{"formula": "TiSiC2", "sg": "Cm", "xc": "TPSS", "hole mass (harmonic mean over directions) [m_e]": 0.844}
{"formula": "Fe3Co4", "sg": "R-3m", "xc": "DFT-LDA", "volume [Å³ per atom]": 9.6}
{"formula": "double perovskite Cs2AgAsCl6", "case": "+2.4% uniaxial strain along [001]", "xc": "DFT (PBE)", "energy relative to the unstrained cell [meV/atom]": 0.861, "uniaxial stress, positive in tension [GPa]": 0.413}
{"formula": "trigonal MoReSSe3", "sg": "#156", "case": "at 1 GPa", "xc": "DFT-LDA", "density of states within about 0.2 eV of the Fermi level [states/eV per atom]": 0.547}